Computed values

* NiTiGe (P3m1, #156), (01-16) surface, no spin: r2SCAN E_surf 2.2 J m⁻²
* FeLuSi₂ (Cmcm, #63), (0 1 0) surface: r2SCAN E_surf 1.4 J m⁻²
* BiPoONF2 (Pmm2), (101) surface: r2SCAN E_surf 0.5 J m⁻²
* Mo₂NiLiN₄ (Pbcm, #57), (0 0 1) surface: PBEsol E_surf 2.0 J m⁻²
* L12 Mn₃Ge, (1 1 1) surface: r2SCAN E_surf 1.3 J m⁻²
* Fe₈Nb₃Zr (P-4m2, #115), (0 0 1) surface: r2SCAN E_surf 2.6 J m⁻²
* CoMo (Cmme, #67), (1 1 0) surface: r2SCAN E_surf 2.6 J m⁻²
* AgCs₃I₂ (P-3m1, #164), (01-15) surface: r2SCAN E_surf 0.1 J m⁻²
* BNO₄ (Cc, #9), (0 1 0) surface: r2SCAN+rVV10 (remark: perhaps lowered by a distortion) E_surf 0.2 J m⁻²
* Sr2CaY2Fe2Nb2As2N6S (I4/mmm), (001) surface: r2SCAN E_surf 0.5 J m⁻²
* cubic BaSO₄, (1 0 0) surface: r2SCAN E_surf 0.2 J m⁻²
* SiF₄ (I-43m, #217), (2 1 1) surface: r2SCAN+D4 E_surf 0.1 J m⁻²